Crystal	Space group	System	Functional	Remark	Largest shift of a host atom [Å]
Mo3 Na2 O16 Te3	C2	neutral native sodium interstitial, 24 atoms per supercell	HSE06	-	0.817
Co1 Ge2 Ru1 Sr1	I$\bar{4}$m2	neutral native ruthenium interstitial, 25 atoms per supercell	r2SCAN	-	2.539
Sr3Rh2Cu	R-3c	neutral Rh vacancy, 24-atom cell	r2SCAN	-	0.105
As1 In3 P1 Sb1	P$\bar{4}$m2	neutral native phosphorus interstitial, 24 atoms per supercell	r2SCAN	-	1.175
Al1 As5 In6 Sb2	P1	neutral interstitial copper atom, 28 atoms per supercell	r2SCAN	-	0.099
Ba1 Cd1 S2	Pnma	neutral cadmium vacancy, 32 atoms per supercell	PBEsol	-	0.477
PbBi3Fe3TiO12	P1	neutral O vacancy (site 12 of 12), 40-atom cell	r2SCAN	not the ground state	0.382
Pb1 S5 Sn4	I4	neutral sulfur vacancy (next to 1 Pb and 5 Sn), 30 atoms per supercell	r2SCAN	doubtful: the cells may differ in a second way, such as a distortion that only some of them made, so their differences needn't come from the stated change	0.564